First-principles data

Within r2SCAN meta-GGA, Hf3Zr2VN6 (P3m1) (+2% biaxial strain in the (0001) plane, other dimensions held) is found to have an avg. NN distance rNN of 2.264 Å, a minimum distance from Hf to its nearest neighbors of 2.272 Å and a maximum distance from Hf to its first-shell neighbors of 2.288 Å.
Within DFT (PBEsol), Co₂FeTa₂ (Immm) (at the lattice parameters of Zr₂FeCo₂) is found to have an avg. NN distance rNN of 2.463 Å and a mean distance between the tantalum site and the 15 closest atoms of 2.956 Å.